Simulation summary

At the PBEsol level, a Ge-for-Si substitution in β-potassium silyl (Pnma, No. 62) (substituted fraction x = 1/8) shows a substitution energy of 0.02 eV.
At the r2SCAN level, a (100) slab of LiFeCl4 (I-4, No. 82) (5.6 Å thin film) shows a surface energy of 0.11 J/m2.
According to LDA, a (100) slab of Ti2TaRu3 (Cmmm, No. 65) (8.7 Å thin film) has a density of states within about 0.2 eV of the Fermi level of 0.752 states/eV per atom.
At the HSE06 level, a Bi-for-As substitution in Th3As4 (I-43d, No. 220) (x_Bi = 6.25%) shows a lattice constant a of 8.905 Å, a mean distance from the doped site to its 9 nearest neighbours of 3.237 Å and a change in volume per atom of 1.740 %.
At the HSE06 level, Zn substituting for In in Zr2PdCu3In2 (P-4m2) (1 in 8) shows a density of states within about 0.4 eV of the Fermi level of 0.225 states/eV per atom.
According to HSEsol+SOC, a (110) slab of Ge2STe (P2_1/m, No. 11) (13.1 Å thin film) has a calculated band gap of 1.13 eV.
According to r2SCAN+SOC, a (111) slab of In3Sn (Pm-3m, No. 221) (8.1 Å thin film) (remark: doubtful) has a density of states within about 0.2 eV of the Fermi level of 0.369 states/eV per atom.
According to PBEsol, Lu4Al3GaC4 (Cm, No. 8) has a longitudinal speed of sound in a polycrystal of 5.324 km/s, a transverse speed of sound in a polycrystal of 3.321 km/s and an elastic Debye temperature of 442.8 K.
According to r2SCAN, a neutral vacancy on the Pt sublattice (12-fold site) in YPt3P (I4mm, No. 107) (25-atom supercell) has a density of states within about 0.4 eV of the Fermi level of 0.451 states/eV per atom.
At the PET-OMat-S (machine-learned potential) level, La2Sc2HfZrPt4 (C222, No. 21) shows a transverse speed of sound in a polycrystal of 1.520 km/s and an elastic Debye temperature of 179.1 K.
According to HSE06, NbCr2Se6 (C2/m, No. 12) has a net magnetic moment of 0.61 μB/atom.
At the HSE06 level, the (101) surface of V8Sn (I4/mmm) (11.5 Å film) shows a work function of 3.60 eV.